Simulation summary

C-type O3Sc2, Vac_O-H_i associate, ground-state structure at each charge state q by r2SCAN (remark: not checked against measurements) -> charge-state -1 relaxation volume, Fermi level pinned to the valence band edge 2.9 Å³, relaxation volume at charge -1, Fermi level at the bottom of the conduction band 1.6 Å³, lower bound over defect orientations of the formation energy change per unit tensile biaxial strain in the (001) plane, charge -1, Fermi level at VBM -64 meV/%, largest (most positive) strain derivative of the formation energy among defect orientations, (001) biaxial tension, charge state -1, Fermi level at the valence band maximum -8 meV/%, lowest slope of formation energy vs. tensile strain among defect orientations, uniaxial stress along [110], charge -1, Fermi level at the valence band maximum -39 meV/%, maximum strain derivative of the defect formation energy over orientations, uniaxial tension along [110], charge state -1, Fermi level at the VBM -2 meV/%